According to HSE06 on r2SCAN geometries, a Ga atom (neighbours O at 1.82, 1.85 and 1.93 Å; H at 1.55 Å; nearest metal In at 3.00 Å; 1.55 Å from the defect) at an O vacancy holding two H (charge 0; as two H on metals; the missing O was bonded to 2 Ga and 1 Zn; nearest metals Ga at 1.9 Å, Zn at 2.1 Å, Ga at 2.2 Å, In at 3.4 Å and Ga at 3.7 Å) in low-density amorphous structure of InGaZnO4 at 5.24 grams per cubic centimetre (remark: such values missed their lab check; a learned potential made the glass) has a ⁷¹Ga quadrupolar coupling constant C_Q of 27.2 MHz and a quadrupole asymmetry parameter η of 0.75.

According to HSE06 on r2SCAN geometries, a Ga atom (bonded to 4 O; to 5 O without the defect; 3.90 Å from the defect) at an O vacancy (charge +2; the missing O was bonded to 3 Ga; nearest metals Ga at 1.9 Å, Ga at 2.0 Å, Ga at 2.1 Å, Ga at 2.7 Å and Ga at 2.9 Å) in amorphous Ga2O3 (remark: such values missed their lab check; a learned potential made the glass) has a ⁷¹Ga quadrupolar coupling constant C_Q of 24.1 MHz.

According to HSE06 on r2SCAN geometries, a Ga atom (bonded to 4 O at 1.85 to 1.86 Å) in amorphous indium-gallium oxide (1:2 In:Ga) (defect-free quenched configuration #1) (remark: such values missed their lab check; a learned potential made the glass; the sign means little, as η is near 1) has a ⁷¹Ga quadrupolar coupling constant C_Q of -14.2 MHz.

According to LAK on r2SCAN geometries, a Ga atom (bonded to 4 O; 3.49 Å from the defect) at an O vacancy holding one H (charge +1; as H on metal; the missing O was bonded to 3 Ga; nearest metals Ga at 1.7 Å, Ga at 1.8 Å, Ga at 2.2 Å, Ga at 3.5 Å and Ga at 3.5 Å) in amorphous gallium-zinc oxide (5:1 Ga:Zn) (remark: such values missed their lab check; a learned potential made the glass) has a ⁷¹Ga quadrupolar coupling constant C_Q of -15.3 MHz.

According to r²SCAN, a Ga atom (bonded to 4 O; 3.50 Å from the defect) at an O vacancy holding one H (charge -1; as H on metal; the missing O was bonded to 1 In, 1 Ga and 2 Zn; nearest metals In at 1.8 Å, Zn at 2.0 Å, Zn at 2.3 Å, Ga at 2.7 Å and Ga at 3.5 Å) in amorphous In-Ga-Zn oxide (In:Ga:Zn = 2:1:1) (remark: such values missed their lab check; a learned potential made the glass; it may ionize in a larger cell; metals trap two of the electrons, and in HSE06 such forms are almost never as stable as charge +1) has a ⁷¹Ga quadrupolar coupling constant C_Q of 23.6 MHz and a quadrupole asymmetry parameter η of 0.69.

At the HSE06 on r2SCAN geometries level, a Ga atom (neighbours O at 1.84, 1.86, 1.87, 1.88 and 2.14 Å; nearest metal Zn at 3.05 Å; 2.36 Å from the defect) at interstitial H (charge +1; as a hydroxyl; nearest metals Ga at 2.4 Å, In at 2.4 Å, Zn at 2.5 Å, Ga at 2.6 Å and Ga at 2.9 Å) in a-InGaZnO (In:Ga:Zn = 2:3:1) (remark: such values missed their lab check; a learned potential made the glass) shows a ⁷¹Ga quadrupolar coupling constant C_Q of -8.5 MHz and a quadrupole asymmetry parameter η of 0.60.

According to HSE06 on r2SCAN geometries, a Ga atom (bonded to 4 O; 3.36 Å from the defect) at interstitial H (charge -1; as H on metal; nearest metals Ga at 1.6 Å, Ga at 2.5 Å, In at 2.7 Å, Ga at 2.9 Å and Ga at 3.4 Å) in a-InGaZnO (In:Ga:Zn = 1:4:1) (remark: such values missed their lab check; a learned potential made the glass; usually not the lowest form at this charge) has a ⁷¹Ga quadrupolar coupling constant C_Q of -15.0 MHz.

According to r²SCAN, a Ga atom (bonded to 4 O; 3.91 Å from the defect) at an O vacancy (charge 0; the missing O was bonded to 1 In, 1 Ga and 1 Zn; nearest metals Zn at 1.7 Å, In at 2.0 Å, Ga at 2.6 Å, Zn at 3.2 Å and Ga at 3.6 Å) in a-InGaZnO (In:Ga:Zn = 1:3:2) (remark: such values missed their lab check; a learned potential made the glass; the sign means little, as η is near 1) has a ⁷¹Ga quadrupolar coupling constant C_Q of -11.4 MHz and a quadrupole asymmetry parameter η of 0.94.

At the HSE06 on r2SCAN geometries level, a Ga atom (bonded to 4 O; 3.17 Å from the defect) at an O vacancy holding one H (charge +1; as H on metal; the missing O was bonded to 2 Ga and 1 Zn; nearest metals Ga at 1.8 Å, Ga at 2.1 Å, Ga at 3.2 Å, Zn at 3.4 Å and Zn at 3.4 Å) in a-InGaZnO (In:Ga:Zn = 1:1:2) (remark: such values missed their lab check; a learned potential made the glass; includes a lasting rearrangement of the glass) shows a ⁷¹Ga quadrupolar coupling constant C_Q of 14.3 MHz.

According to HSE06 on r2SCAN geometries, a Ga atom (bonded to 5 O; 3.75 Å from the defect) at interstitial H (charge -1; as a hydroxyl; nearest metals Zn at 2.6 Å, Zn at 2.6 Å, Zn at 2.6 Å, Zn at 2.7 Å and Zn at 2.7 Å) in amorphous gallium-zinc oxide (2:1 Ga:Zn) (remark: such values missed their lab check; a learned potential made the glass; metals trap two of the electrons, and in HSE06 such forms are almost never as stable as charge +1; includes a lasting rearrangement of the glass) has a ⁷¹Ga quadrupolar coupling constant C_Q of -15.2 MHz.

At the r²SCAN level, a Ga atom (bonded to 4 O; to 5 O without the defect; 3.80 Å from the defect) at interstitial H (charge +1; as a hydroxyl; nearest metals Zn at 2.4 Å, In at 2.6 Å, Ga at 2.6 Å, In at 2.7 Å and In at 2.8 Å) in a-InGaZnO (In:Ga:Zn = 10:1:1) (remark: such values missed their lab check; a learned potential made the glass) shows a ⁷¹Ga quadrupolar coupling constant C_Q of 20.7 MHz and a quadrupole asymmetry parameter η of 0.26.

According to HSE06 on r2SCAN geometries, a Ga atom (bonded to 5 O at 1.90 to 2.03 Å) in amorphous indium-gallium oxide (1:5 In:Ga) (defect-free quenched configuration #1) (remark: such values missed their lab check; a learned potential made the glass) has a ⁷¹Ga quadrupolar coupling constant C_Q of -21.8 MHz.